Simulation summary

Within HSE06, Ba1 F6 Na1 V1 (P312, trigonal) (+0.5% isotropic strain within the (0001) plane) is found to have a strain normal to the (0001) plane of -0.610 %.
Within HSE06, Cs1 F5 K1 Mo1 O1 (Imm2, orthorhombic) is found to have a calculated band gap of 3.4 eV.